| formula | space group | functional | mh* (harmonic average over directions) [m0] |
|---|---|---|---|
| NaAg₄Cl₅ | I4/mmm, tetragonal | r2SCAN | 0.821 |